DFT-LDA gives ScCd3AlO6 (space group R3m) (at p = 12 GPa) a calculated energy band gap of 0.64 eV.
HSE06 hybrid DFT gives RbLaTl2Br6 (space group R3) a calculated energy band gap of 4.76 eV.
HSE06 hybrid DFT gives Sc2Co3Ga (space group R-3m) (at 10 GPa) a calculated energy band gap of 0.00 eV.
LAK gives CaMgTe2 (space group P-4m2) a calculated energy band gap of 2.98 eV.